{"formula": "diffusion of the pair of substitutional Mn and a vacancy on Si sites along the (131) twin boundary in C54 TiSi2", "case": "in the a<b<c setting", "xc": "RPBE", "remark": "not checked against measurements", "segregation energy relative to the same defect in bulk TiSi2 (negative = favourable) [eV]": -1.63}